Computed values

Formula; Space group; System; Theory; Remark; Result
monoclinic ordered Cs2.5Rb0.5Au2I; C2/m, No. 12; -; r2SCAN; -; formation energy -0.8 eV per atom
trigonal Nb2W2MoC5; P3m1, No. 156; -; PBEsol; -; bulk elastic modulus 348 GPa
tetragonal Li2In; I4/mmm, No. 139; -; optB88-vdW; -; "DOS within ~0.2 eV of EF 0.278 states/eV per atom; avg. Fermi velocity vF 9.582 10⁵ m/s"
monoclinic HfTaNbC2; C2, No. 5; -; PBEsol; -; volume per atom 14 A^3/atom
triclinic Na2HgBr2I2; P1, No. 1; -; PBEsol; -; conduction-band effective mass 0.44 m0
orthorhombic Ti4N3; Cmmm, No. 65; -; PBEsol; -; Debye temperature derived from elastic moduli 750.6 K
trigonal Sc2HfCu2; P-3m1, No. 164; cell parameters taken from Sc2HfIr2; HSEsol; -; DOS within ~0.2 eV of EF 0.450 states/eV per atom
BiSbSeTe2; C2/m; -; r2SCAN+D3(BJ); -; formation energy -0.3 eV per atom
monoclinic PbGeSi; C2/m, No. 12; -; SOGGA; -; DOS within ~0.2 eV of EF 0.137 states/eV per atom
cubic ordered VCoSi0.25Ge0.75; P-43m, No. 215; -; evGW0@PBEsol; -; calculated direct band gap 1.345 eV
trigonal BaTiP2O8; P-3m1, No. 164; -; HSE06+BSE; -; "binding energy of the lowest Q = 0 exciton 1.273 eV; n(589 nm) with excitonic effects 1.933"
trigonal BaYPd2Ga2; P-3m1, No. 164; -; rev-vdW-DF2; -; calculated Eg 0.0 eV
tetragonal NaTbO2; I4_1/amd, No. 141; -1% (001) biaxial strain; r2SCAN; without LO-TO splitting; ω_max(Γ) 406 cm^-1
orthorhombic AuNCO; Cmcm, No. 63; -; MACE-MPA-0+D3(BJ) (machine-learned potential); -; volume per atom 15 A^3/atom
rhombohedral MgInCu3Ag; R3m, No. 160; -; PET-OMAD-S (machine-learned potential); -; formation energy -0.1 eV per atom
Zn3Ga2; P-3m1; -; PBEsol; -; lowest zone-center optical phonon frequency (negative if imaginary) 68.81 cm^-1
monoclinic Ge2SnS2Se; Cm, No. 8; -; HSEsol; -; volume per atom 22 A^3/atom
tetragonal CoSi2; I4/mcm, No. 140; -; HSE12; -; "DOS within ~0.4 eV of EF 0.217 states/eV per atom; max. Γ phonon freq. (computed cell) 451.9 cm^-1"
hexagonal Sc4SnC2Sb; P-6m2, No. 187; -; MACE-MPA-0 (machine-learned potential); -; lowest zone-center optical phonon frequency (negative if imaginary) 50.89 cm^-1
ScAlN2; P3m1; +2% biaxial strain in the (11-20) plane, other dimensions held; OFR2; -; calculated direct band gap 3.264 eV
rhombohedral TaNTe; R-3m, No. 166; -; LDA; -; DOS within ~0.2 eV of EF 0.312 states/eV per atom
tetragonal HfIn2; P4/mmm, No. 123; -; TM; -; formation energy -0.1 eV per atom
hexagonal Sr2NiAuP2; P-6m2, No. 187; -; HISS; -; "DOS within ~0.2 eV of EF 0.175 states/eV per atom; arithmetic mean of the Voigt and Reuss shear moduli 22.58 GPa; Young's modulus (Voigt–Reuss–Hill average) 61.81 GPa; single-crystal elastic constant C11 125.2 GPa; single-crystal elastic constant C12 108.1 GPa; single-crystal elastic constant C13 36.70 GPa"
rhombohedral AcRhH6; R-3m, No. 166; -2% (0001) biaxial strain; PBEsol; -; calculated Eg 2.0 eV
cubic ScTiW4; F-43m, No. 216; -; PBEsol; -; calculated Eg 0.0 eV
cubic Sr2AuP; Fm-3m, No. 225; -; r2SCAN; -; volume per atom 27 A^3/atom
tetragonal ordered GaP0.25As0.25Sb0.5; I-4, No. 82; -; r2SCAN; -; calculated Eg 0.9 eV
monoclinic ordered Zn0.75Hg0.25S0.5Se0.5; C2, No. 5; -; Stillinger-Weber (force field); -; "arithmetic mean of the Voigt and Reuss shear moduli 30.71 GPa; Young's modulus (Voigt–Reuss–Hill average) 81.30 GPa; max. Γ phonon freq. (computed cell) 438.6 cm^-1; enthalpy of mixing ΔH_mix from the I-42d end members Hg2SSe and Zn2SSe 9.816 meV/atom; Hill-averaged Poisson ratio 0.324; polycrystalline P-wave velocity 4.558 km s⁻¹"
tetragonal Hf2CuRh; P4/mmm, No. 123; -; r2SCAN+rVV10; -; "DOS within ~0.2 eV of EF 0.905 states/eV per atom; avg. Fermi velocity vF 3.743 10⁵ m/s"
Cs2PoBrCl5; I4mm; +2% biaxial strain in the (100) plane; PET-MAD-S 1.6 (machine-learned potential); -; "strain energy Es 1.875 meV/atom; average in-plane stress (σxx + σyy)/2 (tensile > 0) 0.432 GPa"
orthorhombic LaCuPdAu; Pmmm, No. 47; -; PBEsol; -; lowest zone-center optical phonon frequency (negative if imaginary) -30.10 cm^-1
Na3TeF; Pm-3m; -; HSE06; -; calculated direct band gap 3.429 eV